We ran rev-vdW-DF2 on r2SCAN+rVV10 geometries on one H2O molecule in amorphous CaMgSi2O6 (remark: not checked against measurements; a learned potential made the glass; for the intact gas, which may also react with the glass; in some cells the gas reacts beyond the saddle, or a lower path may be missing, or one of the path's saddles is unconfirmed, so the barrier may be too low) and found that its energy barrier for permeation from the gas phase to the highest saddle point on the most favourable path through the glass, median across 5 simulation cells is 0.53 eV and its median percolation barrier for diffusion through 5 glass cells, each measured from its deepest site is 1.72 eV.
We ran r2SCAN+rVV10//rev-vdW-DF2 on the reaction SiHCl3* → SiHCl2* + Cl* on Si-terminated NbSi2(10-12) precovered with 3.9 N(CH3)2 per nm² (1.53 nm² cell) (remark: the same calculation in rev-vdW-DF2 missed its lab check on clean surfaces' barriers; the barrier may be too low, as DFT didn't follow the whole path) and found that its activation energy from the adsorbed reactant is 1.51 eV and its apparent activation energy relative to the gas-phase reactant is 1.09 eV.
We ran optB86b-vdW on 1L MgCl2 on 1L SnS2 in parallel orientation with AbC BcA registry (stacking listed bottom to top, anions in uppercase, layers strained to a common in-plane lattice constant) (remark: not checked against measurements) and found that its vacuum-aligned VBM (upper-side vacuum) is -6.779 eV and its CBM vs. vacuum (top surface) is -5.294 eV.
When the reaction O-H* + O-Ta(NMe2)4* → (O)2Ta(NMe2)3* + HNMe2 (later ligand exchange; following O-H* + Ta(NMe2)5 → O-Ta(NMe2)4* + HNMe2; the grafted Ta is bonded to one O of the surface) on amorphous SiO2 with 4.1 OH per nm² (1.45 nm² cell) is calculated with RPBE//r2SCAN+rVV10 (remark: r2SCAN+rVV10 missed its lab check on barriers; one patch of a glass that a learned potential made; the saddle may be that of another motion), the E_a is 0.48 eV, the barrier for the back reaction of the adsorbed products is 1.05 eV and the max(E_j − E_i) over all states i and later states j of the reaction path, including the desorbed state is 0.48 eV.
When Si-site Y in Mo3Si [Pm-3n] (chemical-potential range limited by precipitation of the pure elements or by vacancies forming spontaneously, without other compounds as competing phases) is calculated with optB86b-vdW on r2SCAN geometries (remark: not checked against measurements), the Y impurity formation energy in the Mo-rich limit, referenced to bulk Y is 2.88 eV and the Y impurity formation energy in the Si-rich limit, referenced to bulk Y is 4.10 eV.
We ran r2SCAN-D4//ωB97X-D3(BJ) on the gas-phase dissociative ionization e⁻ + PtCl2(PMe3) → PtCl2 + PMe3⁺ + 2 e⁻ (remark: not checked against measurements) and found that its thermochemical reaction threshold ΔE(0 K) is 10.46 eV.
We ran DFT (r2SCAN) on a Ga atom (bonded to 5 O; to 4 O without the defect; 2.41 Å from the defect) at interstitial H (charge -1; as a hydroxyl; nearest metals Ga at 2.4 Å, Ga at 2.4 Å, Ga at 2.5 Å, In at 2.6 Å and Ga at 2.8 Å) in amorphous oxide with a metal composition of In:Ga:Zn = 1:4:1 (remark: not checked against measurements; a learned potential made the glass; metals trap two of the electrons, and in HSE06 such forms are almost never as stable as charge +1; includes a lasting rearrangement of the glass; without the cell's charged background, about 0.2 eV higher per unit of positive charge; with the core hole its sign may differ) and found that its Ga 1s BE shift (initial state only) vs. mean Ga BE of the defect-free film is 0.00 eV and its initial-state contribution to the Ga 1s binding energy shift, referenced to the same atom with no defect present is -0.45 eV.
When the gas-phase abstraction Rh(EtCp)(chd) + CH3 → Rh(cyclo[CH2CHCHCHCHCH])(EtCp) + CH4 (chd: 1,3-cyclohexadiene) is calculated with ωB97M-V//ωB97X-D3(BJ) (remark: this method missed its lab check on activation energies), the ΔH‡ (298 K, doublet path, vs. separated reactants) is 31.2 kJ mol⁻¹.
We ran r2SCAN on HSE06 geometries on C-site B adjacent to Si-site Be in 4H-SiC (4H polytype, charge -2, spin 1/2, on the hexagonal site of Si and the quasi-cubic site of C, about Cs symmetry, nucleus: C with 4 Si at 1.87 to 1.91 Å, 3.07 Å from the atom with the most spin, mean of 2 alike) and found that its N↑ − N↓ in the atom's Voronoi cell is 0.038 electrons.
When gaseous TeCl(NiPr2) (name: chloro(diisopropylamido)tellurium) is calculated with binary-encounter-Bethe (BEB) theory on Hartree-Fock orbitals with an ωB97M-V threshold (remark: not checked against measurements), the total electron-impact ionization cross section at 10 eV is 0.635 Å², the total electron-impact ionization cross section at 12 eV is 1.52 Å², the total electron-impact ionization cross section at 15 eV is 3.88 Å², the total electron-impact ionization cross section at 20 eV is 9.52 Å², the total electron-impact ionization cross section at 30 eV is 17.6 Å² and the total electron-impact ionization cross section at 50 eV is 24.2 Å².
When gaseous MoO(OMe) (name: methoxooxomolybdenum) is calculated with binary-encounter-Bethe (BEB) theory on G0W0 levels//ωB97X-D3(BJ) (remark: not checked against measurements), the total electron-impact ionization cross section at 8 eV is 0.00934 Å², the total electron-impact ionization cross section at 10 eV is 0.343 Å², the total electron-impact ionization cross section at 12 eV is 0.888 Å², the total electron-impact ionization cross section at 15 eV is 2.28 Å², the total electron-impact ionization cross section at 20 eV is 4.75 Å² and the total electron-impact ionization cross section at 30 eV is 8.13 Å².
We ran HSE06 (partly with r2SCAN force constants) + T-matrix and Boltzmann transport on substitutional Mo in diamond cubic Si [Fd-3m] (q = -1, 1 unpaired spin, defect density 1e20 cm⁻³, without phonon-carrier scattering) (remark: the same calculation in r2SCAN missed its lab check on dopants that give free carriers; leaves out scattering by the defect's spin or reorientation; from a small supercell, whose images affect the defect strongly; the force constants are rough) and found that its κ_L at 200 K is 109 W m⁻¹ K⁻¹, its κ_L at 400 K is 60.9 W m⁻¹ K⁻¹ and its κ_L at 600 K is 43.5 W m⁻¹ K⁻¹.
When Cd-doped InAlP2 (P-4m2, 1.4×10²¹ cm⁻³, 12.5% of Al sites substituted) (ordered alloy phase, periodic dopants in the neutral charge state, undoped r2SCAN lattice vectors, spin-orbit effects omitted) is calculated with LAK on r2SCAN geometries (remark: not checked against measurements; the band is ill-defined at some k-points), the distance of E_F below the VB edge is 0.199 eV and the depth of the Fermi level below the CBM is 2.500 eV.
We ran HISS + transition-state theory with r2SCAN prefactors on O_i defect in amorphous In-Ga oxide, cation ratio In:Ga = 3:1 (average over sites) (remark: a learned potential made the glass; not checked against measurements; it may sooner change its charge at most sites; a lower hop is often missed) and found that its log10 of the lowest-barrier hop rate per second, charge 0, O-O bond passing to another pair of O, at 100 °C is -10.7, its log10 of the lowest-barrier hop rate per second, charge 0, O-O bond passing to another pair of O, at 250 °C is -3.8 and its log10 of the lowest-barrier hop rate per second, charge 0, O-O bond passing to another pair of O, at 400 °C is 0.0.
When pyridine adsorbed on bare anatase TiO2(001) (molecular adsorption, coverage 0.78 nm⁻²) is calculated with rev-vdW-DF2//r2SCAN+rVV10 (remark: the real surface's reconstruction is left out; the surface is metastable, as it has a lower form; a bond of the surface opens), the adsorption energy (negative if bound) is -1.39 eV.
When Ta at an interstitial site in α-Al2O3 (in the lowest-energy configuration along its migration path) is calculated with DFT-PBEsol (remark: a rival form or path lies close; not checked against measurements), the relaxation volume in charge state +2 with the Fermi level at the valence band maximum is 23.5 Å3 and the V_rel (q = +2, E_F = CBM) is 39.9 Å3.